Calculated properties

Crystal	Space group	System	Method	Remark	Result
monoclinic Pd6CuAu	P2/m	-	PET-OMat-S (machine-learned potential)	-	wavenumber of the lowest-lying optical phonon at the Brillouin zone centre (negative if imaginary) 53.98 cm^-1
monoclinic Cd5HgS3TeSe2	Cm	(001) in-plane biaxial strain of -0.8%	GW (G0W0@r2SCAN)	-	calculated lowest direct band-gap energy E_dir 1.095 eV
triclinic Sr4As2ClBr	P-1	P2/m-ordered	GGA-PBEsol	doubtful: it relaxed to a cell whose proportions differ from the given one's by over 8%	calculated band gap 1.2 eV
orthorhombic TaCo	Cmcm	-	GGA-PBEsol	-	DOS near E_F (about ±0.2 eV) 0.530 states/eV per atom; Fermi velocity averaged over the Fermi surface 2.778 10⁵ m/s; shear modulus (VRH average) 94.83 GPa; Young's modulus (Voigt–Reuss–Hill average) 252.5 GPa; ν_H 0.331; longitudinal wave speed c_L in a polycrystal 5.122 km s⁻¹
trigonal AuNiCo6In4	P3m1	-	GGA-PBEsol	-	atomic volume 14 Å^3/atom
hexagonal Mg6AgGa2	P-62m	keeping the Mg6CuGa2 lattice	GGA-PBEsol	-	K_0 59 GPa
trigonal In4NPBi2	P3m1	-	HSEsol	-	calculated band gap 0.0 eV
Fe2NiSn3	Cmmm	-	HSE	-	atomic volume 19 Å^3/atom
Zr2Br5Cl	Amm2	-	optB86b-vdW	doubtful: it includes the strain energy of another functional's geometry	formation energy -1.7 eV per atom
orthorhombic Mn4Cu3Al	Immm	at 3 GPa	r²SCAN	-	maximum distance from Mn to its first-shell neighbors 2.838 angstrom; change in cell volume -1.405 %
tetragonal CaAgTeF	P4/nmm	uniaxial [001] strain of -0.5%	TASK	doubtful	harmonic average of the effective mass of holes over crystal directions 0.607 m0
Hf3Ru4Zn	R-3m	+3% biaxial strain in the (0001) plane	HSE	-	calculated band gap 0.0 eV
In3Te2	R-3m	at 2 GPa	GGA-PBEsol	-	DOS near E_F (about ±0.2 eV) 0.322 states/eV per atom
marcasite iron(II) disulfide	Pnnm	uniaxial [010] strain of -1.2%	r²SCAN	-	maximum distance from Fe to its first-shell neighbors 2.246 angstrom; average lateral strain 0.114 %
trigonal Mo3Co4Sn2	P-3m1	-	PET-OMat-S (machine-learned potential)	without LO-TO splitting	maximum zone-center phonon frequency (no LO-TO splitting) 220 cm^-1
Ba6Re2N6O	R-3	+0.8% biaxial strain in the (0001) plane	HSE	-	calculated band gap 0.0 eV